Within r2SCAN+rVV10, an m-HfO2 (110) slab in vacuum (P21/c, 8 cation layers) (1 added O (peroxo) per side per 38 Å² cell) (remark: not checked against measurements) is found to have an ECN of cation layer 1 from each surface, averaged over the two sides of 5.7, an ECN of cation layer 2 from each surface, averaged over the two sides of 6.9, an ECN of cation layer 3 from each surface, averaged over the two sides of 6.7 and an ECN of cation layer 4 from each surface, averaged over the two sides of 6.7.

Within r2SCAN+rVV10, a cubic-derived (Fm-3m) ZrO2 (110) film with 12 layers of metal ions and vacuum on both sides (clean surface, symmetry-constrained) (remark: not checked against measurements; keeps its phase only while its symmetry is held) is found to have an ECN of cation layer 1 from each surface, averaged over the two sides of 5.7, an ECN of cation layer 2 from each surface, averaged over the two sides of 7.5, an ECN of cation layer 3 from each surface, averaged over the two sides of 7.9, an ECN of cation layer 4 from each surface, averaged over the two sides of 8.0, an ECN of cation layer 5 from each surface, averaged over the two sides of 8.0 and an ECN of cation layer 6 from each surface, averaged over the two sides of 8.0.